DFT results

crystal	method	remark	adsorption energy from the free atom (negative if bound) [eV]
C adatom on Ir(110)	RPBE	not checked against measurements	-6.995
isolated Mo atom adsorbed on Pt(111) covered by two pseudomorphic Ru overlayers	PBEsol	the same calculation in r2SCAN+rVV10 missed its lab check on metal adatoms; the added element's arrangement is assumed	-6.023
Pd adatom on single-layer 1T-SnS$_{2}$	rev-vdW-DF2	the same calculation in r2SCAN+rVV10 missed its lab check on metal adatoms	-3.413
single W adatom on the Ta(110) surface whose outermost layer is one-quarter Ni	PBEsol	the same calculation in r2SCAN+rVV10 missed its lab check on metal adatoms; the adatom is metastable, as it's lower once it enters or rearranges the surface; the added element's arrangement is assumed	-7.366
Nb monomer on monolayer MoTe$_{2}$	HSE06+D3(BJ)//r²SCAN+rVV10	the same calculation in r2SCAN+rVV10 missed its lab check on metal adatoms; the adatom is metastable, as it's lower once it enters or rearranges the surface	-2.478
Al adatom on Zr(0001)	PBEsol	the same calculation in r2SCAN+rVV10 missed its lab check on metal adatoms	-3.747
a single W adatom on Cu(111) with Ta in a quarter of its top layer	RPBE	the same calculation in r2SCAN+rVV10 missed its lab check on metal adatoms; the adatom is metastable, as it's lower once it enters or rearranges the surface; the adatom is partly embedded, or the surface buckles under it; the added element's arrangement is assumed	-4.644
a single Cr adatom on Ag(111)	r²SCAN+rVV10	this method missed its lab check on metal adatoms	-1.930
a single Zr adatom on Au(100)	RPBE	the same calculation in r2SCAN+rVV10 missed its lab check on metal adatoms; the adatom is metastable, as it's lower once it enters or rearranges the surface	-5.193
one adsorbed Zr atom on the bare (110) surface of InP	HSE06+D3(BJ)//r²SCAN+rVV10	the same calculation in r2SCAN+rVV10 missed its lab check on metal adatoms; the adatom is metastable, as it's lower once it enters or rearranges the surface; it lies within the top layers, so is no ordinary adatom	-4.784
single Al_ad on Si(111) with all top-layer Si atoms singly F-terminated	HSE06+D3(BJ)//r²SCAN+rVV10	the same calculation in r2SCAN+rVV10 missed its lab check on metal adatoms; the program warned about an electronic state; an idealized termination	-1.644
adsorbed Al monomer on compressively strained Co(0001) (1.5%, biaxial)	r²SCAN+rVV10	this method missed its lab check on metal adatoms	-3.893
Hf adatom on Al(111)	r²SCAN+rVV10	this method missed its lab check on metal adatoms	-4.074
isolated W atom adsorbed on Mo(110) covered by two pseudomorphic Nb overlayers	PBEsol	the same calculation in r2SCAN+rVV10 missed its lab check on metal adatoms; the added element's arrangement is assumed	-6.248
Pt adatom on single-layer 1T-HfSe$_{2}$	r²SCAN+rVV10	this method missed its lab check on metal adatoms	-4.710
a single F adatom on Ru(10-10)	r²SCAN+rVV10	not checked against measurements; the slab's magnetism may be an artefact	-4.417
lone cobalt adatom on otherwise adsorbate-free β-Si$_{3}$N$_{4}$(0001)	r²SCAN+rVV10	this method missed its lab check on metal adatoms; the adatom is metastable, as it's lower once it enters or rearranges the surface; the surface is metastable, as it has a lower form	-4.592
a single Ti adatom on θ-TaN(0001), with a full layer of NH in the places of the next N	r²SCAN+rVV10	this method missed its lab check on metal adatoms; it has partly or wholly broken a bond of the surface; the program warned about an electronic state; the slab's magnetism may be an artefact; an idealized termination	-6.566
one adsorbed Ti atom on the bare (110) surface of RuAl	r²SCAN+rVV10	this method missed its lab check on metal adatoms; the slab's magnetism may be an artefact	-5.601
Al monomer on monolayer MoSe$_{2}$	HSE06+D3(BJ)//r²SCAN+rVV10	the same calculation in r2SCAN+rVV10 missed its lab check on metal adatoms	-1.660
Ag adatom on V(110)	r²SCAN+rVV10	this method missed its lab check on metal adatoms; the slab's magnetism may be an artefact	-3.258
Rh adatom on W(100)	PBEsol	the same calculation in r2SCAN+rVV10 missed its lab check on metal adatoms	-7.419
Ag monomer on monolayer WS$_{2}$	rev-vdW-DF2	the same calculation in r2SCAN+rVV10 missed its lab check on metal adatoms	-0.578
one adsorbed Mg atom on the bare (110) surface of NiAl	rev-vdW-DF2	the same calculation in r2SCAN+rVV10 missed its lab check on metal adatoms	-1.613